DFT results

Task: estimate the LDA on r2SCAN+rVV10 geometries result for a polar Pca2_1 Hf0.5Zr0.5O2(001) slab between the Ti faces of two TiN(111) electrodes shorted together (8 cation planes thick, ordered alloy, rock-salt TiN strained to fit the film, abrupt single-domain model, polarization counted from cubic fluorite, polarized from bottom to top, with one added H atom between cation planes 1 and 2 from the bottom, one per 79 Å², neutral cell) (remark: not checked against measurements; the defect may be spread over several sites; the film became distorted at an interface).
Answer: formation energy of the added H (relative to H2 at 0 K, uncorrected) -0.01 eV

Q: What does HISS give for H_i in the interfacial region of Al2O3 on Ge(001) (0.9 Å into the amorphous Al2O3 from interface 1, the upper (001) face of Ge against Al2O3, bonded to 1 O at charge +1, bonded to 1 O at charge -1) (remark: one site in one model; includes a wider rearrangement of the stack; the H stays a proton, with its electrons on the stack's own atoms; the same calculation in HSE06 missed its lab check)?
A: The transition level above valence band of Ge (+1/-1) is 0.34 eV.